First-principles data

In3SbTe2 in P-3m1 by r²SCAN → phonon-limited basal-plane resistivity at room temperature 17.85 μΩ·cm, phonon resistivity ρph parallel to c at room temperature 17.10 μΩ·cm, λ 0.413, average distance an electron travels between collisions at room temperature 10.94 nm